{"compound": "BaSr2Ti3O9 (barium strontium titanium oxide)", "space_group": "P4/mmm", "method": "r²SCAN+rVV10", "remark": "doubtful: it includes the strain energy of another functional's geometry", "formation energy [eV/atom]": -3.56}
{"compound": "KYHf2Te6", "space_group": "Amm2", "method": "WC", "remark": "doubtful: it includes the strain energy of another functional's geometry", "formation energy [eV/atom]": -0.73}
{"compound": "intermetallic Sc2AgAl", "space_group": "F-43m", "method": "PET-MAD-S 1.6 (machine-learned potential)", "formation energy [eV/atom]": -0.09}
{"compound": "Cd4CBr4", "space_group": "I4/mmm", "method": "r²SCAN", "formation energy [eV/atom]": -0.28}
{"compound": "GaB5N4P2", "space_group": "Amm2", "method": "LDA", "formation energy [eV/atom]": -0.42}
{"compound": "BiPb2TaO6 (bismuth lead tantalum oxide)", "space_group": "Pmm2", "method": "SevenNet-l3i5 (machine-learned potential)", "formation energy [eV/atom]": -1.70}
{"compound": "Ti3Al5", "space_group": "Pmmm", "method": "GGA-PBE", "formation energy [eV/atom]": -0.42}
{"compound": "ordered MoS0.5Se1.5", "space_group": "P-3m1", "method": "optB88-vdW", "formation energy [eV/atom]": -0.75}